Simulation summary

DFT (PBEsol) run on Sr3Au9Ag2 (C2/m), Ni_Au (8-fold site), 1-in-18 replacement finished: density of states within about 0.4 eV of the Fermi energy = 0.346 states/eV per atom
DFT (PBEsol) run on Ag3O4 (P21/c) finished: density of states within about 0.4 eV of the Fermi energy = 0.433 states/eV per atom
SCAN+rVV10 run on Ta2As3P (C2/m) finished: density of states within about 0.4 eV of the Fermi energy = 0.121 states/eV per atom
DFT (PBEsol) run on NbV5Mo2 (I4/mmm), Nb_V^{0} (next to 8 V), simulation box of 32 atoms finished: density of states within about 0.4 eV of the Fermi energy = 1.264 states/eV per atom
HSE12s run on Ti3TaNb3C7 (R3m) finished: density of states within about 0.4 eV of the Fermi energy = 0.234 states/eV per atom
r2SCAN meta-GGA run on Ta5Mo4Fe (P4/mmm), Ta_Fe^{0}, simulation box of 40 atoms finished: density of states within about 0.4 eV of the Fermi energy = 0.698 states/eV per atom, spin polarisation near the Fermi level = 3.42 %, largest local spin magnetic moment μ_spin = 1.800 Bohr magnetons
DFT-LDA run on LaZnIn (P6_3mc) finished: density of states within about 0.4 eV of the Fermi energy = 0.384 states/eV per atom
r2SCAN meta-GGA run on Fe2Pd3Ni3 (Pmmm), neutral Pd-on-Fe antisite, 32-atom cell finished: density of states within about 0.4 eV of the Fermi energy = 0.670 states/eV per atom, spin polarisation near the Fermi level = -60.65 %, net μ_spin per cell = 36.3 Bohr magnetons, largest local spin magnetic moment μ_spin = 3.410 Bohr magnetons
HSE06 hybrid DFT run on Sc6GeS5 (C2/m), Se_S (site 3 of 3), 1-in-20 replacement finished: density of states within about 0.4 eV of the Fermi energy = 0.362 states/eV per atom
r2SCAN meta-GGA run on MoPt7 (I4/mmm), neutral Pt vacancy (next to 12 Pt), 40-atom cell finished: density of states within about 0.4 eV of the Fermi energy = 1.099 states/eV per atom
r2SCAN meta-GGA run on Sr2Ir3CuGa4 (P-4m2), H_i^{0}, simulation box of 30 atoms finished: density of states within about 0.4 eV of the Fermi energy = 0.427 states/eV per atom
SCAN run on Hf2NbCN2 (I4mm), Ti substituting for Hf (next to 4 C and 2 N), 1 in 10 finished: density of states within about 0.4 eV of the Fermi energy = 0.302 states/eV per atom